Calculated properties

[r2SCAN on HSE06 geometries] InGaZnO4 (#10), vanadium incorporated on the Ga sublattice, Ga and Zn ordered in rows, charge 0, spin 1, about Cs symmetry, nucleus: V with 5 O at 1.89 to 2.14 Å, part of the defect and with the most spin (remark: transition-metal guests' couplings missed their lab check; the orbital term is left out, and may be large): A_iso(⁵¹V) = -90.6 MHz, ⁵¹V anisotropic hyperfine coupling constant b (A_∥ = A_iso + 2b) = 32.8 MHz
[DFT-PBEsol] zinc blende GaN co-doped with 16.7% Sr and 16.7% Sn on the cation sites, no applied stress, one SQS realization with cell contents Ga32Sr8Sn8N48 (remark: not checked against measurements): energy relative to the wurtzite-type (B4) structure = 28.1 meV per formula unit
[RPBE//rev-vdW-DF2] the reaction NiCp2* → Ni(cyclo[CCHCHCHCH])(Cp)* + H* on Ni/Si-terminated NiSi(111) precovered with 7.8 Ni per nm², 1.54 nm² cell (remark: the barrier may be far too high, as the path may not begin at the reactant's lowest pose): TS energy vs. gas-phase reactant = -0.10 eV
[DFT (r2SCAN)] oxygen vacancy with incorporated nitrogen near the interface of amorphous HfO2 on amorphous SiO2, model 2, 0.3 Å from interface 1 on the amorphous HfO2 side (remark: one site in one model; a metastable level in HSE06; the glass itself may hold the carrier; the same calculation in HSE06 missed its lab check): thermodynamic transition level ε(+2/+1) relative to the valence band maximum of amorphous HfO2 = 0.35 eV
[LAK on r2SCAN geometries] amorphous In-Zn mixed oxide with a molar In-to-Zn ratio of 1:5, O atom (bonded to 1 In and 3 Zn; 3.21 Å from the defect) at an O vacancy (charge 0; the missing O was bonded to 4 Zn; nearest metals Zn at 1.6 Å, Zn at 1.7 Å, Zn at 1.8 Å, Zn at 2.5 Å and In at 3.0 Å) (remark: such values missed their lab check; a learned potential made the glass; it may ionize in a larger cell): nuclear quadrupole coupling constant C_Q of ¹⁷O = 1.96 MHz
[r2SCAN + T-matrix and Boltzmann transport] bixbyite In2O3 (#206), Zn_{In}, C2-symmetric In site, neutral, 1 unpaired electron (remark: this method missed its lab check; leaves out scattering by the defect's spin or reorientation; the change in the bonds probably reaches beyond the atoms calculated; sensitive to a small gap between the defect's levels): defect concentration for a 10% reduction in lattice thermal conductivity at 300 K = 1.4e+20 cm⁻³
[ωB97X-D3(BJ)] gaseous Cr(CO)4(NH3)⁺, quartet, cation of: amminetetracarbonylchromium (remark: a ground state's spin is unsure): Hirshfeld charge on Cr = 0.34 e, Hirshfeld charge q(CO) of each carbonyl ligand = 0.10 e, Hirshfeld charge on the NH3 ligand = 0.28 e, Cr Hirshfeld spin population = 2.67, Hirshfeld spin population on each CO ligand = 0.07, Hirshfeld spin on the ammonia ligand = 0.07
[r2SCAN+rVV10//rev-vdW-DF2] CH2NH* dissociating to CHNH* + H* on Al/Cu-terminated η2-CuAl(001) (b < c < a) (remark: the same calculation in rev-vdW-DF2 missed its lab check): transition-state energy relative to the adsorbed reactant = 0.71 eV, TS energy vs. gas-phase reactant = -1.49 eV
[harmonic transition-state theory on rev-vdW-DF2] reaction Rh(acac)(cod)* → Rh(cyclo[CH2CH2CHCHCH2CHCHCH])(acac)* + H* on Rh(211) precovered with 11.2 H per nm², 1.78 nm² cell, acac: acetylacetonate, cod: 1,5-cyclooctadiene (remark: this method missed its lab check on clean surfaces' barriers; any barrier to entering the layer is left out; may be too fast, as any rise to the separated fragments isn't counted): log10(s_r) at 300 °C, with s_r the reactive sticking coefficient without blocking by the layer = 0.0
[optB88-vdW//rev-vdW-DF2] reaction cyclo[C(CHCH2)CHCHCHCH]* → cyclo[C(CCH2)CHCHCHCH]* + H* on Ru/Si-terminated CsCl-type RuSi(110) precovered with 14.4 Si per nm², lateral cell area: 0.97 nm² (remark: the same calculation in rev-vdW-DF2 missed its lab check on clean surfaces' barriers; the surface itself rearranges; the barrier may be too high, as the path starts above the reactants' lowest state; the layer rearranges into a higher form than its reference, and a lower one may exist): reverse activation barrier from the separately adsorbed products = 1.49 eV
[ωB97M-V/C-PCM//B3LYP-D4] the aqueous cleavage of the Si-N bond of Si(NH2)3-N(SiH3)2 (a cluster model of silicon nitride) by H2O2 (keeping its O-O bond), 3 further explicit waters, etchant at 1 mol/L, associative path (remark: this method missed its lab check; the change with temperature is unreliable; probably overstates the barrier, as another protonated group would leave first; rough, as its top isn't a saddle; ωB97M-V's Si-N barriers are far below those from measured etch rates): lg(k/s⁻¹) per bond from Eyring theory at 80 °C and c(etchant) = 1 mol/L = 0.5
[DLPNO-CCSD(T)/CBS//B3LYP-D4 plus ωB97M-V/SMD solvation] aqueous cleavage of the Si-Si bond of SiH2-SiH2 in the ring SiH2(SiH2)4 (a cluster model of amorphous silicon) by HF, adduct-free direct pathway, 1 M etchant, 3 added explicit waters (remark: this method missed its lab check): Gibbs energy change ΔG for forming the prereaction complex from the separated reactants at 25 °C = 31.0 kJ mol⁻¹, free energy of activation (ΔG‡) measured from the separate reactants for Si-Si bond rupture accompanied by Si-F bond formation and 4 hydrogen transfers at 25 °C = 120.0 kJ mol⁻¹, G(product complex) − G(separated reactants) at 25 °C = -49.4 kJ mol⁻¹
[hybrid DFT (HSE06)] O vacancy capturing one H in amorphous Ga-Zn-O (Ga:Zn = 2:1), mean over 7 sites with 3 Ga around the site, Fermi level at the conduction band minimum, against ½O2 and ½H2 (remark: a learned potential made the glass; not checked against measurements): formation energy in charge state +1 = 4.30 eV
[LAK on r2SCAN geometries] amorphous In-Ga-Zn-O (In:Ga:Zn = 4:1:1), O atom (bonded to 3 In; 3.11 Å from the defect) at an O vacancy holding one H (charge +1; as H on metal; the missing O was bonded to 4 In; nearest metals In at 2.1 Å, In at 2.2 Å, In at 2.3 Å, In at 2.8 Å and In at 3.8 Å) (remark: such values missed their lab check; a learned potential made the glass): nuclear quadrupole coupling constant C_Q of ¹⁷O = 4.06 MHz
[DFT (r2SCAN)] amorphous In-Ga-Zn oxide (In:Ga:Zn = 2:3:1), Ga atom (with a share of the trapped electrons; neighbours O at 1.81, 1.91 and 1.95 Å; nearest metal In at 2.57 Å; 3.46 Å from the defect) at interstitial H (charge -1; as a hydroxyl; nearest metals Ga at 2.3 Å, Zn at 2.5 Å, Zn at 2.8 Å, Ga at 2.9 Å and In at 2.9 Å) (remark: a learned potential made the glass; it may ionize in a larger cell; metals trap two of the electrons, and in HSE06 such forms are almost never as stable as charge +1): n_s(defect) − n_s(no defect) within the same atom's sphere = 0.09
[hybrid DFT (HSE06)] anatase (TiO2), vanadium incorporated on the Ti sublattice, charge -1, spin 1, about C2v symmetry, nucleus: Ti with 6 O at 1.88 to 1.99 Å, 3.75 Å from the atom with the most spin, mean of 2 alike (remark: not checked against measurements): ⁴⁷Ti quadrupolar coupling constant = -9.83 MHz, nuclear quadrupole coupling asymmetry η = 0.42
[BEEF-vdW on rev-vdW-DF2 geometries] bare (111)-oriented copper surface, ordered monolayer of the phosphonic acid C6H2F5O3P (R-PO(OH)2 → RPO3H* + ½ H2, R = pentafluorophenyl) (remark: this kind of calculation missed its lab check): packing density with the lowest energy per molecule among 2.6, 3.04 and 3.64 = 3.64 molecules/nm²
[DFT (r2SCAN)] β-Si3N4 (#176), B_{Si}–V_{N} pair, 3-fold Si-coordinated N site, mean distance 1.73 Å, total magnetic moment 0 μB for q = 0 and 1 μB for q = -1 (remark: one charge is never the lowest (negative U); such energies were too low in their lab check): vertical luminescence energy for conduction-band electron capture, initial defect charge 0 = 0.08 eV, E_abs for electron photoemission to the conduction band from q = -1 (vertical) = 1.65 eV, classical (Franck-Condon) emission energy for radiative hole capture at charge -1 = 3.34 eV, vertical excitation energy from the VBM to the defect level, initial charge state 0 = 4.91 eV
[HSE06 ΔSCF on r2SCAN+rVV10 geometries] (-111)-oriented monoclinic ZrO2 after surface hydroxylation (4.5 × 10¹⁴ OH/cm² in bridging sites), surface O atom (bonded to Zr, and to Hf of the adsorbate; accepting an H bond from O; 0.4 Å above the adsorbate-free surface's top heavy atom) beside the adsorbed product of the step O-Hf(NEtMe)3* + H2O → O-Hf(NEtMe)2(OH)* + HNEtMe (earlier: Hf(NEtMe)4 binds at O-H and loses NEtMe as HNEtMe), adsorbate coverage of 0.75 per nm² (remark: its lab check passed, but had no case like this; the product may have lower forms): E_B(O 1s) (adsorbate-free surface E_vac = 0, calibrated to one experimental line) = 534.50 eV, XPS chemical shift of O 1s from the substrate component = -0.13 eV
[DFT (r2SCAN)] zinc-blende ZnS (F-43m), Al on Zn's site next to a vacancy of Zn, charge -1, atom: Al with 4 S at 2.21 to 2.30 Å, part of the defect: ground-state Bader charge of Al = 2.28 e
[DFT (r2SCAN)] a-C:H (36% H) containing one added Co atom, E_F at midgap (remark: not checked against measurements; the glass is a bond-switching model; charge or spin leaves the guest in some cells): charge state with the lowest formation energy = 0.00 e
[DFT (r2SCAN)] Re (P63/mmc), O trapped at a vacancy, O next to 3 Re, including the vacancy's formation, O taken from O2 gas (remark: not checked against measurements): solution energy without ZPE correction = 1.11 eV, ZPE-corrected solution energy = 1.15 eV
[hybrid DFT (HSE06)] In substituting for Al near the a-Al2O3/a-InGa3Zn2O8 interface, 1.3 Å into the amorphous Al2O3 from interface 2, at a site bonded to 4 O, Fermi level at the VBM of amorphous InGa3Zn2O8, against tetragonal In and fcc Al (remark: one site in one model; a hybrid's energy for a metal is a doubtful reference; not checked against measurements): defect formation energy in charge state 0 = 4.71 eV
[hybrid DFT (HSE06)] wurtzite AlN, K_{Al}, N↑ − N↓ equivalent to 0 μB at q = 0 and 1 μB at q = -1 (remark: the spin is unsure; may be a broken-symmetry spin state): acceptor level (-1/0) above E_v = 1.65 eV, acceptor level (-1/0) below E_c = 3.95 eV
[r2SCAN+rVV10] α-cristobalite SiO2(101) with 2.4 OSiMe3 and 2.4 OH per nm², band of the bend of OH bonded to Si (mixed with the rock of CH3 bonded to Si; 2 modes per cell), 1.6 nm² cell (remark: such values missed their lab check in r2SCAN+rVV10; one of several forms of this termination; less sure, as it couples to atoms that were held): ν̃_harm of the band's lowest-wavenumber component = 842 cm⁻¹, maximum harmonic wavenumber among the band's modes = 848 cm⁻¹
[r2SCAN molecular dynamics] surface obtained by adding 13.5 F atoms per nm² to pristine Si(100) with tilted dimers in p(2×2) order, one impact of a neutral 15 eV Ar atom, incident along the normal, aimed at a point 0.1 Å from the highest atom, which is F, on a line that passes 0.10 Å from F 1.0 Å above the top and 1.01 Å from Si 0.2 Å below the top, slab at 0 K, depths below the host's highest atom, negative above it (remark: one trajectory, not a mean): projectile–nearest-atom separation at 1.3 fs = 3.24 Å, projectile–nearest-atom separation at 8.9 fs = 2.59 Å, projectile–nearest-atom separation at 16.7 fs = 1.98 Å, projectile–nearest-atom separation at 23.9 fs = 1.69 Å, projectile–nearest-atom separation at 27.8 fs = 1.77 Å, projectile–nearest-atom separation at 55.4 fs = 2.70 Å
[hybrid DFT (HSE06)] α-Al2O3, Zn_{Al}–Zn_{Al} pair, charge -1, spin 1/2, about C1 symmetry, nucleus: O with 3 Al at 1.82 to 1.95 Å and 1 Zn at 2.15 Å, 2.78 Å from the atom with the most spin (remark: HSE06, which gave the structure, may spread the hole too far): isotropic ¹⁷O HFCC = -10.9 MHz, electron–nuclear dipolar coupling constant T for ¹⁷O (A∥ = A_iso + 2T) = -13.4 MHz, ∫(ρ↑ − ρ↓) dV over the atom's Voronoi cell = 0.076 electrons, site-projected net spin of s character (PAW sphere) = 0.002 electrons, PAW-sphere p spin population of the atom = 0.068 electrons
[hybrid DFT (HSE06)] Al vacancy near the interface of SiO2 on polar Al0.25Ga0.75N surfaces, 3.9 Å deep in Al0.25Ga0.75N from interface 2, the N-polar (000-1) face of Al0.25Ga0.75N in contact with SiO2, 4-fold N coordinated (remark: one site in one model; not converged with the cell's size; this method missed its lab check; includes rebonding): ΔQ (0/-2) = 5.4 amu^½ Å
[DFT (r2SCAN)] dangling Si bond with mixed Si2O back-bonding and added H, near the interface of Hf0.5Zr0.5O2/SiO2 on Si(001), 0.5 Å into the silicon from its lower (001) interface with SiO2 (interface 4) (remark: one site in one model; a lower structure may be missing; the same calculation in HSE06 missed its lab check): ΔE_pass (molecular H2 reference, E_F at Si midgap, negative if exothermic) = -1.32 eV
[r2SCAN on HSE06 geometries] monoclinic Ga2O3, Bi_{Ga}, charge +1, spin 1/2, on the Ga site with 6 O at a mean 2.00 Å, about Cs symmetry, nucleus: O with 2 Ga at 1.84 Å and 1 Bi at 2.14 Å, 2.14 Å from the atom with the most spin (remark: in a test radical the isotropic part was over 25% off the all-electron value): isotropic ¹⁷O HFCC = -94.7 MHz, electron–nuclear dipolar coupling constant T for ¹⁷O (A∥ = A_iso + 2T) = -18.3 MHz
[harmonic transition-state theory on r2SCAN+rVV10//rev-vdW-DF2] AlCl3* → AlCl2* + Cl* on the Al-terminated D0₂₃ ZrAl3(110) surface (remark: the same calculation in rev-vdW-DF2 missed its lab check on barriers): log10 of the forward rate coefficient in s⁻¹ at 200 °C = 10.8, log10 of the forward rate coefficient in s⁻¹ at 300 °C = 11.2, log10 of the forward rate coefficient in s⁻¹ at 400 °C = 11.4, base-10 logarithm of the per-site reverse rate constant in s⁻¹ at 300 °C and unit coverages = 10.9, base-10 logarithm of the reactive sticking coefficient at 300 °C = 0.0
[a mean-field microkinetic model on r2SCAN+rVV10//rev-vdW-DF2 (worse than guessing on published processes)] Ir-on-Ir(211) thermal ALD with a CpIr(CH2=CHCH=CH2) half-cycle followed by the O3 half-cycle, doses: 10 Pa for 2 s then 100 Pa for 10 s, with 5 s purges (remark: this model missed its lab check; every site acts as a step edge in the model; the precursor already loosens a ligand as it lands; the model has no sink for the precursor's carbon, so any that stays limits growth; crowding rests on a rough rule; saturation is unsure, as dense layers rebuild the surface; no growth of Ir, with solid IrO2 favoured; that may be false, as this functional puts deposition too far uphill): net Ir deposition per ALD cycle at 100 °C = 0.00 atoms/nm², net Ir deposition per ALD cycle at 300 °C = 0.00 atoms/nm²